With HSE06, we obtain for an O vacancy near the interface between monoclinic ZrO2(001) and amorphous SiO2, ZrO2 on top (d = 6.2 Å from interface 2 into a-SiO2, local coordination 2 × Si) (remark: one site in one model; a metastable level; includes a wider rearrangement of the stack; not converged with the cell's size; this method missed its lab check) a Fermi level above the monoclinic ZrO2 VBM at which charge states +2 and +1 have equal formation energy of 3.26 eV, an energy of the monoclinic ZrO2 CBM above the (+2/+1) defect transition level of 1.94 eV, a thermodynamic charge-state transition energy (+2/+1) measured from the valence band top of amorphous SiO2 of 3.87 eV and an EC − Et (+2/+1, a-SiO2) of 3.60 eV.